Simulation summary

When the (010) face of AlGa5P6 (Cm) (17.5-Å-thick slab) is calculated with PBEsol, the calculated minimum vertical band gap is 1.400 eV.